Calculated properties

ordered In0.5Ga0.5As0.25Sb0.75 (#38) | MACE-MPA-0 (machine-learned potential) | Hill shear modulus 21.21 GPa | Hill-averaged Young's modulus 55.05 GPa | polycrystalline Poisson's ratio ν (Hill average) 0.298 | Vickers hardness H_V from an empirical formula 3.202 GPa | longitudinal sound velocity v_l (polycrystalline) 3.711 km/s | polycrystalline transverse sound velocity 1.990 km/s
InVC2 (#156) | SevenNet-l3i5 (machine-learned potential) | Hill shear modulus 38.44 GPa | Hill-averaged Young's modulus 103.4 GPa | elastic modulus C11 195.2 GPa | elastic modulus C12 124.9 GPa | elastic modulus C13 57.30 GPa | elastic modulus C33 158.6 GPa
CaFe2PAs (#107) | SevenNet-l3i5 (machine-learned potential) | Hill shear modulus 43.82 GPa | Hill-averaged Young's modulus 112.5 GPa | elastic modulus C11 209.8 GPa | elastic modulus C12 83.88 GPa | elastic modulus C13 60.51 GPa | elastic modulus C33 75.00 GPa
Ca6SiCO2 (#225) | DFT-PBE | Hill shear modulus 50.77 GPa | Hill-averaged Young's modulus 119.7 GPa | maximum zone-centre phonon frequency ω_max of the modelled cell 410.0 cm^-1 | polycrystalline Poisson's ratio ν (Hill average) 0.179 | longitudinal sound velocity v_l (polycrystalline) 7.042 km/s | polycrystalline transverse sound velocity 4.405 km/s
BaNi2Bi2O8 (#148) | MACE-MPA-0 (machine-learned potential) (remark: doubtful: it relaxed to a cell whose proportions differ from the given one's by over 8%) | Hill shear modulus 26.22 GPa | Hill-averaged Young's modulus 67.65 GPa | elastic modulus C11 114.7 GPa | elastic modulus C12 59.67 GPa | elastic modulus C13 30.44 GPa | elastic modulus C33 57.47 GPa
GeSi3C3Sn (#156) | PET-MAD-S 1.6 (machine-learned potential) | Hill shear modulus 89.96 GPa | Hill-averaged Young's modulus 223.7 GPa | elastic modulus C11 249.6 GPa | elastic modulus C12 82.94 GPa | elastic modulus C13 77.02 GPa | elastic modulus C33 343.4 GPa
HfZr2Ti3H6 (#6) | SevenNet-l3i5 (machine-learned potential) | Hill shear modulus 21.98 GPa | Hill-averaged Young's modulus 62.29 GPa | maximum zone-centre phonon frequency ω_max of the modelled cell 1817 cm^-1 | energy relative to the composition-weighted average of ZrTiH2 and HfTiH2 in their Pm forms -1.745 meV per atom
NaMg4LaBi4 (P2/m) | DFT-PBE | Hill shear modulus 20.22 GPa | Hill-averaged Young's modulus 50.75 GPa
ordered Ge0.375Sn0.25Si0.375 (#8) | SevenNet-l3i5 (machine-learned potential) | Hill shear modulus 27.36 GPa | Hill-averaged Young's modulus 71.69 GPa | maximum zone-centre phonon frequency ω_max of the modelled cell 414.5 cm^-1 | energy relative to the composition-weighted average of Ge3Si5 and Ge3Sn5 in their Cm forms 65.64 meV per atom
MnFe2Ni3 (P2/m) | MEAM (force field) | Hill shear modulus 38.65 GPa | Hill-averaged Young's modulus 107.9 GPa | polycrystalline Poisson's ratio ν (Hill average) 0.395 | longitudinal sound velocity v_l (polycrystalline) 5.218 km/s | polycrystalline transverse sound velocity 2.171 km/s | elastic Debye temperature θ_D 323.3 K
ZnCd3Se4O12 (P-1) | SevenNet-0 (machine-learned potential) | Hill shear modulus 22.82 GPa | Hill-averaged Young's modulus 61.65 GPa | maximum zone-centre phonon frequency ω_max of the modelled cell 728.4 cm^-1 | energy relative to the composition-weighted average of CdSeO3 and ZnSeO3 in their Pnma forms 2.737 meV per atom | polycrystalline Poisson's ratio ν (Hill average) 0.351 | longitudinal sound velocity v_l (polycrystalline) 4.263 km/s
CuAg2TaS2Te2 (Cmm2) | PET-OMat-S (machine-learned potential) | Hill shear modulus 14.73 GPa | Hill-averaged Young's modulus 37.05 GPa | maximum zone-centre phonon frequency ω_max of the modelled cell 386.7 cm^-1 | energy relative to the composition-weighted average of Cu3TaS2Te2 and Ag3TaS2Te2 in their Cmm2 forms -9.579 meV per atom
Sc2AlN3 (#11) | PET-OMat-S (machine-learned potential) | Hill shear modulus 139.1 GPa | Hill-averaged Young's modulus 340.8 GPa | maximum zone-centre phonon frequency ω_max of the modelled cell 693.7 cm^-1
Co3Pd (#221) | SevenNet-0 (machine-learned potential) | Hill shear modulus 56.11 GPa | Hill-averaged Young's modulus 152.1 GPa | maximum zone-centre phonon frequency ω_max of the modelled cell 215.9 cm^-1 | mixing energy relative to Pd and Co in the Fm-3m structure 59.00 meV per atom | polycrystalline Poisson's ratio ν (Hill average) 0.355 | longitudinal sound velocity v_l (polycrystalline) 5.075 km/s
SnCa2ZnHf4O12 (Immm) | SevenNet-l3i5 (machine-learned potential) | Hill shear modulus 81.75 GPa | Hill-averaged Young's modulus 211.2 GPa | maximum zone-centre phonon frequency ω_max of the modelled cell 760.8 cm^-1 | polycrystalline Poisson's ratio ν (Hill average) 0.291 | longitudinal sound velocity v_l (polycrystalline) 6.073 km/s | polycrystalline transverse sound velocity 3.294 km/s
ordered Hf0.5Zr0.5GeO4 (#119) | SevenNet-l3i5 (machine-learned potential) | Hill shear modulus 83.45 GPa | Hill-averaged Young's modulus 219.3 GPa | elastic modulus C11 344.6 GPa | elastic modulus C12 74.64 GPa | elastic modulus C13 134.5 GPa | elastic modulus C33 421.1 GPa
ordered AlSb0.25As0.75 (#215) | PET-OMat-S (machine-learned potential) | Hill shear modulus 35.66 GPa | Hill-averaged Young's modulus 89.71 GPa | maximum zone-centre phonon frequency ω_max of the modelled cell 372.5 cm^-1 | energy relative to the composition-weighted average of AlAs and AlSb in their F-43m forms 25.15 meV per atom
B4AlAs5 (#44) | PET-OMAD-S (machine-learned potential) | Hill shear modulus 81.68 GPa | Hill-averaged Young's modulus 197.9 GPa | maximum zone-centre phonon frequency ω_max of the modelled cell 677.6 cm^-1 | polycrystalline Poisson's ratio ν (Hill average) 0.211 | Vickers hardness H_V from an empirical formula 12.33 GPa | longitudinal sound velocity v_l (polycrystalline) 6.777 km/s
Bi5SbNi6 (#155) | SevenNet-l3i5 (machine-learned potential) | Hill shear modulus 34.70 GPa | Hill-averaged Young's modulus 92.38 GPa | maximum zone-centre phonon frequency ω_max of the modelled cell 205.1 cm^-1 | energy relative to the composition-weighted average of BiNi and SbNi in their P63/mmc forms 0.300 meV per atom
ordered Na0.5Li0.5MgVO4 (#38) | CHGNet 0.3.0 (machine-learned potential) | Hill shear modulus 24.78 GPa | Hill-averaged Young's modulus 66.71 GPa | maximum zone-centre phonon frequency ω_max of the modelled cell 852.1 cm^-1 | energy relative to the composition-weighted average of LiMgVO4 and NaMgVO4 in their Cmcm forms 10.90 meV per atom | polycrystalline Poisson's ratio ν (Hill average) 0.346 | longitudinal sound velocity v_l (polycrystalline) 5.857 km/s
Tl4InGa3Se8 (P-42m) | PET-OMAD-S (machine-learned potential) | Hill shear modulus 14.32 GPa | Hill-averaged Young's modulus 37.02 GPa | maximum zone-centre phonon frequency ω_max of the modelled cell 258.4 cm^-1 | energy relative to the composition-weighted average of TlInSe2 and TlGaSe2 in their I4/mcm forms 3.639 meV per atom | polycrystalline Poisson's ratio ν (Hill average) 0.293 | longitudinal sound velocity v_l (polycrystalline) 2.618 km/s
MgTaVO6 (#38) | MACE-MPA-0+D3(BJ) (machine-learned potential) | Hill shear modulus 18.42 GPa | Hill-averaged Young's modulus 50.33 GPa | maximum zone-centre phonon frequency ω_max of the modelled cell 940.5 cm^-1 | energy relative to the composition-weighted average of MgV2O6 and MgTa2O6 in their Amm2 forms 13.37 meV per atom | polycrystalline Poisson's ratio ν (Hill average) 0.366 | longitudinal sound velocity v_l (polycrystalline) 4.665 km/s
Ga2TeSe (P-6m2) | PET-OMat-S+D3(BJ) (machine-learned potential) | Hill shear modulus 17.08 GPa | Hill-averaged Young's modulus 43.06 GPa | elastic modulus C11 78.59 GPa | elastic modulus C12 22.14 GPa | elastic modulus C13 11.44 GPa | elastic modulus C33 40.25 GPa
ordered Hg0.25Zn0.75Te0.25Se0.75 (#8) | PET-MAD-S 1.6 (machine-learned potential) | Hill shear modulus 21.51 GPa | Hill-averaged Young's modulus 56.79 GPa | maximum zone-centre phonon frequency ω_max of the modelled cell 208.4 cm^-1 | energy relative to the composition-weighted average of HgZn3Se4 and HgZn3Te4 in their Cm forms 15.52 meV per atom | polycrystalline Poisson's ratio ν (Hill average) 0.320 | longitudinal sound velocity v_l (polycrystalline) 3.642 km/s